Calculated properties

Cu2InAlSe4 [I-4] by DFT-PBEsol -> Hill-averaged shear modulus GH 25.38 GPa, Hill-averaged Young's modulus 67.65 GPa, stiffness matrix element C11 88.34 GPa, stiffness matrix element C12 56.32 GPa, stiffness matrix element C13 57.25 GPa
TiPtSi [P63mc] by DFT (LDA) -> B0 185 GPa
TiPt5 [Cmmm], on the lattice of TiRu5 by MACE-MPA-0 (machine-learned potential) -> lowest optical phonon frequency at Γ (imaginary shown as negative) 104.9 cm-1
GaB2P2Sb [P3m1] by DFT-PBEsol -> lowest optical phonon frequency at Γ (imaginary shown as negative) 84.23 cm-1
TaW2MoAs4 [Amm2], on the lattice of TaW2MoP4 by hybrid DFT (HSE06) -> mean density of states in a window of roughly ±0.2 eV centred on EF 0.262 states/eV per atom
Sr4CuAu [P4/mmm] by DFT-PBEsol (remark: doubtful) -> (ρλ)_c 17.05 10⁻¹⁶ Ω m²
ordered Mg0.5Hg0.5Se [P3m1] by PET-MAD-S 1.6 (machine-learned potential) -> lowest optical phonon frequency at Γ (imaginary shown as negative) 24.52 cm-1
HgBe4Se2Te3 [R3m] by DFT (r2SCAN) -> density 5.688 g cm⁻³, mean NN distance 2.398 Å, lattice parameter a 3.971 Å, lattice constant c 49.86 Å, mean Be-site bond distance (CN = 4) 2.403 Å
ordered W0.75Mo0.25Se2 [P-6m2], +2.4% biaxial strain in the (0001) plane by rVV10 (remark: without LO-TO splitting) -> highest phonon wavenumber at q = 0 (without LO–TO splitting) 322 cm-1
La3ZnCd2 [P4/mmm] by PET-MAD-S 1.6 (machine-learned potential) -> lowest optical phonon frequency at Γ (imaginary shown as negative) 46.86 cm-1
LiSe5S3 [P1] by DFT (LDA) -> formation energy from the elements -0.2 eV atom⁻¹
Mn2Fe3 [Fmmm], at 6 GPa by DFT-PBEsol -> net magnetic moment μ 1.5 μB/atom
In4Si3GeO14 [P1] by MACE-MPA-0+D3(BJ) (machine-learned potential) -> ΘD (elastic) 480.3 K
HfCuGe [P63/mmc] by HISS -> average volume per atom 16 Å³/atom
NaIn2BiI6 [R3] by AM05 -> calculated lowest direct bandgap 1.885 eV
strontium hafnate (SrHfO3) [R-3], -1% biaxial strain in the (0001) plane by PET-OMAD-S (machine-learned potential) -> strain energy per atom 2.535 meV per atom, half-trace of the in-plane stress tensor (compression negative) -2.865 GPa